First-principles data

At the HSE level, Pb on Ga's site in CuAu-ordered GaAlAs2 [P-4m2] (an ordered alloy) shows a nearest-neighbor Pb-As distance (charge state +1) of 2.64 Å, an off-center distance of the Pb dopant, charge state +1 of 0.01 Å, a nearest-neighbor Pb-As distance (charge state 0) of 2.73 Å, an off-center distance of the Pb dopant, charge state 0 of 0.07 Å, a nearest-neighbor Pb-As distance (charge state -1) of 2.79 Å and an off-center distance of the Pb dopant, charge state -1 of 0.40 Å.